unsupported (111) nanosheet comprising 6 cationic layers of m-HfO2 (P21/c), clean, 1 La-for-Hf substitution and 1 H interstitial per surface cell of 49 Å², dopants in the second cation layer; PBEsol on r2SCAN+rVV10 geometries (remark: not checked against measurements); E_sol vs. La2O3 (hexagonal, consumed), H2O (consumed) and HfO2 (monoclinic, released) -0.060 eV per La; doping-induced change in the vacuum level difference (dopant-side surface minus opposite surface) -0.27 eV
unsupported (010) nanosheet comprising 6 cationic layers of orthorhombic Pca21-ZrO2, P ∥ c, bare 2×1 slab cell, 1 La-for-Zr substitution(s) and 1 H interstitial(s) per 54 Å², dopants in the top cation layer; r2SCAN+rVV10 (remark: not checked against measurements); E_sol vs. La2O3 (hexagonal, consumed), H2O (consumed) and ZrO2 (monoclinic, released) -2.185 eV per La; doping-induced change in the vacuum level difference (dopant-side surface minus opposite surface) -1.68 eV
freestanding (101)-oriented tetragonal Hf0.5Zr0.5O2 (P42/nmc) thin film with a thickness of 6 cation layers, indexed on a 3.6 × 3.6 × 5.2 Å cell, Hf and Zr in alternate planes, with 2 H2O taken up on each face, doped with 2 La for Hf and 1 O vacancy per 45 Å² cell, dopants in the outermost cation layer at the face with the higher vacuum level before doping; r2SCAN+rVV10 (remark: not checked against measurements; includes a lasting rearrangement of the host); E_sol (from h-La2O3, releasing m-HfO2) -0.644 eV per La
isolated TiO2(101) slab of 6 cation layers cleaved from bulk anatase (I41/amd), 2×1 cell, bare, La–F codoped (1 La for Ti, 1 F for O) per 39 Å² cell, dopants in the outermost cation layer; one-shot HSE06 on r2SCAN+rVV10 orbitals and geometries (remark: not checked against measurements); solution energy (taking up hexagonal La2O3 and HF and giving off rutile TiO2 and H2O) -0.758 eV per La